| compound | system | functional | remark | result |
|---|---|---|---|---|
| aqueous cleavage of the Al-O bond of Al(OH)2(H2O)-OSi(OH)3 (a cluster model of a silicate of Al) by oxalic acid | 1 M etchant, 3 more waters treated explicitly, bond from the metal to the incoming group forms first | ωB97M-V/SMD//B3LYP-D4 | this method missed its lab check; includes the metal's uptake of water; the metal may hold too few waters; forms with a further bridge, which can be much lower, were left out | electronic energy of the first transition state relative to the separated reactants (Al-O forms) -84.1 kJ/mol |
| F⁻ attack on a SiF3-OSi(OH)3 cluster representing SiO2 with Si–O bond rupture in aqueous medium | explicit solvation by 2 further H2O, 1 mol dm⁻³ etchant, by an associative mechanism | ωB97M-V/SMD//B3LYP-D4 | this method missed its lab check; no saddle was found, so a constrained structure stands in for it | electronic energy of the first transition state relative to the separated reactants (Si-F forms) -66.8 kJ/mol |
| the aqueous cleavage of the Si-N bond of SiF3-N(SiH3)2 (a cluster model of silicon nitride) by F⁻ | 4 further explicit waters, etchant at 1 mol/L, associative path | ωB97M-V/SMD//B3LYP-D4 | this method missed its lab check; no saddle was found, so a constrained structure stands in for it | electronic energy of the first transition state relative to the separated reactants (Si-F forms) -30.9 kJ/mol |
| the aqueous cleavage of the Ge-Si bond of Ge(SiH3)(OH)F-SiH3 (a cluster model of SiGe) by F⁻ | 3 further explicit waters, etchant at 1 mol/L, associative path | ωB97M-V/SMD//B3LYP-D4 | this method missed its lab check; no saddle was found, so a constrained structure stands in for it | electronic energy of the first transition state relative to the separated reactants (Ge-F forms) -34.7 kJ/mol |